Relaxed structures from a DFT study of the reaction Al(CH3)3(g) → Al(CH3)2* + CH3* (dissociative adsorption; Al(CH3)2 goes to the Sb atom and CH3 to the Ga atom) at two bonded surface atoms (bare Ga and bare Sb) on clean GaSb(110)

They can include metastable forms and reference structures, such as a clean host or a free molecule. Learned potentials proposed many of the starting structures, and made any amorphous part.

A slab (AlC3Ga30H21Sb30), relaxed in r2SCAN+rVV10 with the first 24 atoms held:
85
Lattice="12.9505 0 0 0 12.2098 0 0 0 27.5" pbc="T T F"
H 2.158 3.586 6
H 6.475 3.586 6
H 10.792 3.586 6
H 2.158 9.691 6
H 6.475 9.691 6
H 10.792 9.691 6
H 0 0.906 6.122
H 4.317 0.906 6.122
H 8.634 0.906 6.122
H 0 7.011 6.122
H 4.317 7.011 6.122
H 8.634 7.011 6.122
Ga 0 0 7.404
Ga 4.317 0 7.404
Ga 8.634 0 7.404
Sb 2.158 4.579 7.404
Sb 6.475 4.579 7.404
Sb 10.792 4.579 7.404
Ga 0 6.105 7.404
Ga 4.317 6.105 7.404
Ga 8.634 6.105 7.404
Sb 2.158 10.684 7.404
Sb 6.475 10.684 7.404
Sb 10.792 10.684 7.404
Ga 2.156 2.97 9.513
Ga 6.475 2.975 9.519
Ga 10.79 2.974 9.522
Ga 2.162 9.077 9.519
Ga 6.476 9.073 9.514
Ga 10.794 9.076 9.517
Sb 4.317 1.447 9.572
Sb 8.631 1.446 9.575
Sb 12.947 1.445 9.575
Sb 4.319 7.549 9.579
Sb 0.003 7.553 9.577
Sb 8.636 7.553 9.574
Sb 2.162 4.497 11.686
Sb 6.478 4.486 11.703
Sb 10.789 4.491 11.707
Ga 4.325 6.022 11.716
Ga 8.63 6.024 11.712
Ga 12.946 6.024 11.717
Sb 2.156 10.576 11.714
Sb 6.476 10.565 11.71
Sb 10.785 10.576 11.71
Ga 4.323 12.097 11.685
Ga 8.629 12.11 11.7
Ga 12.945 12.107 11.7
Sb 4.375 1.448 13.82
Sb 0.004 1.475 13.83
Sb 8.644 1.472 13.831
Ga 2.212 2.938 13.83
Ga 6.501 3.031 13.933
Ga 10.796 3.017 13.926
Sb 4.296 7.519 13.878
Sb 8.61 7.56 13.875
Sb 12.942 7.582 13.867
Ga 2.174 9.104 13.947
Ga 6.437 9.09 13.941
Ga 10.772 9.105 13.94
Ga 12.882 5.572 15.536
Ga 4.331 11.686 15.524
Ga 8.65 11.692 15.516
Ga 12.939 11.697 15.514
Ga 8.572 5.55 15.558
Ga 4.317 5.79 15.867
Sb 2.093 4.209 16.154
Sb 6.429 4.234 16.286
Sb 10.745 4.265 16.291
Sb 2.154 10.434 16.272
Sb 6.493 10.407 16.275
Sb 10.797 10.394 16.286
H 5.412 7.418 17.165
H 3.804 8.112 17.355
C 4.407 7.223 17.548
H 1.084 7.459 17.618
Al 2.97 5.826 18.264
C 1.359 6.905 18.522
H 4.608 7.161 18.633
H 0.508 6.282 18.812
H 4.64 4.097 19.194
H 1.497 7.653 19.311
C 3.773 4.636 19.582
H 3.052 3.891 19.926
H 4.106 5.197 20.462

A slab (AlC3Ga30H21Sb30), relaxed in r2SCAN+rVV10 with the first 24 atoms held:
85
Lattice="12.9505 0 0 0 12.2098 0 0 0 27.5" pbc="T T F"
H 2.158 3.586 6
H 6.475 3.586 6
H 10.792 3.586 6
H 2.158 9.691 6
H 6.475 9.691 6
H 10.792 9.691 6
H 0 0.906 6.122
H 4.317 0.906 6.122
H 8.634 0.906 6.122
H 0 7.011 6.122
H 4.317 7.011 6.122
H 8.634 7.011 6.122
Ga 0 0 7.404
Ga 4.317 0 7.404
Ga 8.634 0 7.404
Sb 2.158 4.579 7.404
Sb 6.475 4.579 7.404
Sb 10.792 4.579 7.404
Ga 0 6.105 7.404
Ga 4.317 6.105 7.404
Ga 8.634 6.105 7.404
Sb 2.158 10.684 7.404
Sb 6.475 10.684 7.404
Sb 10.792 10.684 7.404
Ga 2.155 2.97 9.513
Ga 6.475 2.974 9.519
Ga 10.79 2.974 9.522
Ga 2.162 9.077 9.52
Ga 6.476 9.073 9.514
Ga 10.794 9.076 9.517
Sb 4.317 1.447 9.572
Sb 8.631 1.445 9.575
Sb 12.947 1.445 9.575
Sb 4.319 7.55 9.578
Sb 0.002 7.553 9.577
Sb 8.636 7.553 9.574
Sb 2.163 4.499 11.685
Sb 6.479 4.487 11.701
Sb 10.79 4.493 11.707
Ga 4.325 6.023 11.716
Ga 8.63 6.026 11.713
Ga 12.946 6.026 11.718
Sb 2.156 10.574 11.715
Sb 6.476 10.563 11.711
Sb 10.785 10.573 11.711
Ga 4.323 12.095 11.684
Ga 8.63 12.108 11.7
Ga 12.945 12.106 11.7
Sb 0.004 1.476 13.827
Sb 4.375 1.451 13.814
Sb 8.645 1.47 13.829
Ga 2.21 2.941 13.827
Ga 6.503 3.029 13.927
Ga 10.795 3.017 13.925
Sb 4.295 7.516 13.881
Sb 8.609 7.559 13.878
Sb 12.943 7.581 13.87
Ga 6.436 9.088 13.944
Ga 10.773 9.104 13.943
Ga 2.175 9.105 13.95
Ga 12.882 5.567 15.538
Ga 4.336 11.695 15.523
Ga 8.652 11.692 15.516
Ga 12.942 11.702 15.516
Ga 8.569 5.546 15.559
Ga 4.313 5.776 15.864
Sb 2.087 4.195 16.161
Sb 6.428 4.223 16.285
Sb 10.743 4.263 16.292
Sb 2.159 10.442 16.273
Sb 6.493 10.41 16.276
Sb 10.8 10.397 16.287
H 5.412 7.4 17.171
H 3.809 8.115 17.332
C 4.402 7.224 17.549
H 1.079 7.466 17.596
Al 2.964 5.838 18.261
C 1.347 6.914 18.503
H 4.594 7.189 18.637
H 0.494 6.29 18.788
H 4.617 4.1 19.206
H 1.476 7.664 19.292
C 3.75 4.646 19.586
H 3.022 3.905 19.928
H 4.08 5.206 20.468
